PBEsol run on GeSi5N8 (R-3m), -1.5% biaxial strain in the (0001) plane finished: atomic volume = 8.4 A^3/atom